Calculated properties

DFT-PBEsol predicts that CaCu5-type GdCu5 has a net spin moment of 1.2 μB per atom.

DFT (LDA) predicts that Pt4AgAuIn2 (P4/mmm) has a density of states within about 0.2 eV of the Fermi energy of 0.185 states/eV per atom.

PBE+U gives NaCuCoO2 (Pnma) a largest single-site spin moment (m_max) of 2.240 μB.

DFT-PBE predicts that VWN2 (P-6m2) has a formation energy per atom of -0.7 eV per atom.

r²SCAN+D3(BJ) predicts that Ga3AlN4 (R-3m) has a conduction-band effective mass of 0.27 m₀.

DFT-r2SCAN predicts that HfTiSn2S8 (C2/m) (remark: doubtful) has a harmonic mean of the directional hole effective masses of 0.405 m₀.

PET-OMAD-S (machine-learned potential) gives rock-salt SrSe (Fm-3m) a shear modulus (VRH average) of 26.73 GPa, a VRH Young's modulus of 65.73 GPa, an elastic stiffness coefficient c11 of 98.92 GPa, an elastic stiffness coefficient c12 of 11.27 GPa, an elastic stiffness coefficient c44 of 18.98 GPa and a ν (Hill average) of 0.229.

PET-OMat-S (machine-learned potential) predicts that Hf4CAs4 (I4/mmm) has a bulk modulus K of 85 GPa.

DFT (LDA) predicts that CsTiSSe (Pmm2) has a cell volume per atom of 31 A^3/atom.

DFT-PBE predicts that TiTaCN (R3m) (at 4 GPa) has a density of states within about 0.2 eV of the Fermi energy of 0.315 states/eV per atom and an average v_F of 7.078 10⁵ m/s.

PET-OMAD-S (machine-learned potential) predicts that PbSiGe2 (Pmm2) (+3% uniaxial strain along [100]) has a cell volume per atom of 26 A^3/atom.

DFT-PBEsol predicts that Ti3Zn (Pm-3m) (remark: doubtful) has an average v_F of 1.900 10⁵ m/s.